r2SCAN+rVV10 on rev-vdW-DF2 geometries run on bare monoclinic HfO2(-111), ordered monolayer of the carboxylic acid C12H24O3 (R-COOH → RCOO* + H*, R = 11-hydroxyundecyl, H* on a surface anion), 4.58 molecules per nm², 2 per cell (remark: not checked against measurements) finished: average reaction energy per adsorbate (uncoated surface and gas as reference, negative = favourable) = -3.28 eV
rev-vdW-DF2 run on CCHO(ads) → HCO(ads) + C(ads) on Ir(111) (remark: not checked against measurements) finished: reaction energy relative to isolated adsorbed species, without coadsorbate interactions = -0.10 eV